SrHfO3(010) (Pnma) covered by SnF4(001) (I4/mmm) / r2SCAN+rVV10 / work of separation: 0.673 J/m² / shortest distance across: 2.27 Å / interface dipole: 1.41 eV
Ta3N5(001) (Cmcm) covered by RbErS2(0001) (R-3m) / r2SCAN+rVV10 / work of separation: 0.256 J/m² / shortest distance across: 3.28 Å / interface dipole: -1.68 eV
Pbam Y4C5(100) on Cm InGa3N4(010) [wurtzite (11-20)] / r2SCAN+rVV10 (remark: this method failed a lab check: work of separation) / work of separation: 1.72 J/m²
F-43m ZnTe(110) on F-43m CdSe(110), fit 2 / r2SCAN+rVV10 / work of separation: 0.233 J/m² / shortest distance across: 2.52 Å / interface dipole: -0.0475 eV
RhSi(111) (P2_13) covered by Hf(0001) (P6_3/mmc), coincidence cell 2 / r2SCAN+rVV10 / work of separation: 4.97 J/m² / shortest distance across: 2.68 Å / contact potential: -0.111 eV
Im-3m Mo(110) on P4mm BaTiO3(100) / r2SCAN+rVV10 (remark: this method failed a lab check: work of separation) / work of separation: 2.27 J/m²
Fd-3m Si(110) on Pnma CaZrO3(010) / r2SCAN+rVV10 / work of separation: 1.55 J/m² / shortest distance across: 1.72 Å / interface dipole: 2.34 eV
Ia-3 Dy2O3(110) on R32 Ga7Te10(01-12) / r2SCAN+rVV10 / work of separation: 0.955 J/m² / shortest distance across: 1.87 Å / interface dipole: -2.24 eV
PbSe(100) (Fm-3m) covered by Li2AgSb(100) (F-43m) / r2SCAN+rVV10 / work of separation: 0.674 J/m² / shortest distance across: 2.47 Å / interface dipole: -0.546 eV
P21/c As2Se3(010) on Fdd2 Ba3P4(110) / r2SCAN+rVV10 / work of separation: 0.657 J/m² / shortest distance across: 2.34 Å / interface dipole: 1.74 eV
CuGaS2(101) (I-42d) covered by PrCuS2(001) (P2_1/c) / r2SCAN+rVV10 / work of separation: 0.955 J/m² / shortest distance across: 2.27 Å / interface dipole: -0.891 eV
Bi2Se3(0001) (R-3m) covered by InSe(0001) (P6_3/mmc) / r2SCAN+rVV10 / work of separation: 0.276 J/m² / shortest distance across: 3.69 Å / interface dipole: -0.0184 eV